Q: What does GGA-PBE give for SrAg2As2 (P4/nmm) (on the lattice of SrPt2As2) (remark: doubtful)?
A: The electronic DOS in a window of about ±0.2 eV centered on the Fermi energy is 0.372 states/eV per atom.

Task: estimate the r²SCAN result for TiTaGe₂Si₂ (F222) (-2.25% [100] uniaxial strain, lateral dimensions fixed).
Answer: electronic DOS in a window of about ±0.2 eV centered on the Fermi energy 0.257 states/eV per atom, strain energy per atom 8.731 meV atom⁻¹ and uniaxial tensile stress (negative in compression) -8.332 GPa

Q: What does GGA-PBEsol give for MnHfSi (P6₃/mmc) (constrained to the BeHfSi lattice)?
A: The electronic DOS in a window of about ±0.2 eV centered on the Fermi energy is 0.895 states/eV per atom and the highest spin moment of any atom is 0.000 μ_B.

Task: estimate the r²SCAN+rVV10 result for Si₃GeSn₂ (Imm2).
Answer: electronic DOS in a window of about ±0.2 eV centered on the Fermi energy 0.037 states/eV per atom

Q: What does LDA (VWN) give for TaSnPtS₆ (P3m1) ([1-100] axis strained uniaxially by -3%)?
A: The electronic DOS in a window of about ±0.2 eV centered on the Fermi energy is 0.222 states/eV per atom.

Q: What does DFT-LDA give for L11 PtCu ((0001) plane strained biaxially by +1%, remaining dimensions unchanged) (remark: doubtful)?
A: The electronic DOS in a window of about ±0.2 eV centered on the Fermi energy is 0.424 states/eV per atom.

Task: estimate the PW91 result for GeScGaTe₄ (R3m).
Answer: electronic DOS in a window of about ±0.2 eV centered on the Fermi energy 0.416 states/eV per atom

Task: estimate the r²SCAN result for B2 TiRu (Pm-3m) (at 10 GPa).
Answer: electronic DOS in a window of about ±0.2 eV centered on the Fermi energy 0.225 states/eV per atom and average vF 7.810 10⁵ m/s

Task: estimate the GGA-PBE result for NaTi₂O₃ (P-3m1) ([11-20] axis strained uniaxially by -1.2%).
Answer: electronic DOS in a window of about ±0.2 eV centered on the Fermi energy 0.341 states/eV per atom, strain energy per atom 1.071 meV atom⁻¹ and uniaxial tensile stress (negative in compression) -2.653 GPa

Task: estimate the DFT-LDA result for CaF2-type NiSi₂ ([001] axis strained uniaxially by -2.4%).
Answer: electronic DOS in a window of about ±0.2 eV centered on the Fermi energy 0.290 states/eV per atom, average vF 6.637 10⁵ m/s, strain energy per atom 1.689 meV atom⁻¹ and uniaxial tensile stress (negative in compression) -2.014 GPa

Task: estimate the revTPSS result for rock-salt MoN.
Answer: electronic DOS in a window of about ±0.2 eV centered on the Fermi energy 0.842 states/eV per atom and average vF 5.964 10⁵ m/s

Q: What does GGA-PBE give for NbSi (Cmmm) (on the lattice of ZrSi)?
A: The electronic DOS in a window of about ±0.2 eV centered on the Fermi energy is 0.664 states/eV per atom.

Task: estimate the GGA-PBE result for Hg₄Sb (R-3m) (under 1.5 GPa).
Answer: electronic DOS in a window of about ±0.2 eV centered on the Fermi energy 0.371 states/eV per atom

Q: What does GGA-PBE give for RuPdGe (P4/nmm)?
A: The electronic DOS in a window of about ±0.2 eV centered on the Fermi energy is 1.238 states/eV per atom and the spin polarisation in the vicinity of the Fermi level is -0.02 %.

Q: What does r²SCAN+rVV10 give for KLaFeTaO6 (P4mm) (on the lattice of KLaAlTaO6)?
A: The electronic DOS in a window of about ±0.2 eV centered on the Fermi energy is 0.101 states/eV per atom, the spin polarisation in the vicinity of the Fermi level is -14.85 % and the highest spin moment of any atom is 3.727 μ_B.

Q: What does RPBE give for NbMoN2 (Pmm2) (on the lattice of WMoN2)?
A: The electronic DOS in a window of about ±0.2 eV centered on the Fermi energy is 0.405 states/eV per atom.

Q: What does GGA-PBEsol give for LiPt₆Pd (P4/mmm)?
A: The electronic DOS in a window of about ±0.2 eV centered on the Fermi energy is 1.020 states/eV per atom.

Q: What does GGA-PBEsol give for ZrGe2 (Cmcm) (+3.6% uniaxial strain along [100], other dimensions held)?
A: The electronic DOS in a window of about ±0.2 eV centered on the Fermi energy is 0.270 states/eV per atom, the strain energy per atom is 13.51 meV atom⁻¹ and the uniaxial tensile stress (negative in compression) is 6.819 GPa.

Task: estimate the DFT-LDA result for an atomically thin sheet of VS₂ (-2.4% in-plane biaxial strain) (remark: doubtful).
Answer: electronic DOS in a window of about ±0.2 eV centered on the Fermi energy 0.746 states/eV per atom and highest spin moment of any atom 0.000 μ_B

Q: What does GGA-PBE give for Ir₂PtNiSi₄ (Pm)?
A: The electronic DOS in a window of about ±0.2 eV centered on the Fermi energy is 0.244 states/eV per atom.

Q: What does GGA-PBE give for CaSrNb2O6 (P4/mmm) (remark: doubtful)?
A: The electronic DOS in a window of about ±0.2 eV centered on the Fermi energy is 0.255 states/eV per atom.

Q: What does optB88-vdW give for AgPt₃Au₂ (C2)?
A: The electronic DOS in a window of about ±0.2 eV centered on the Fermi energy is 0.683 states/eV per atom.

Q: What does rVV10 give for MoReTe4 (P-6m2) (remark: doubtful)?
A: The electronic DOS in a window of about ±0.2 eV centered on the Fermi energy is 0.589 states/eV per atom and the highest spin moment of any atom is 0.429 μ_B.

Q: What does GGA-PBEsol give for NiPd₃Ge₄ (Pm) (biaxially strained by +2.4% in the (001) plane)?
A: The electronic DOS in a window of about ±0.2 eV centered on the Fermi energy is 0.274 states/eV per atom, the strain energy per atom is 9.653 meV atom⁻¹ and the average in-plane normal stress (+ tensile, − compressive) is 4.116 GPa.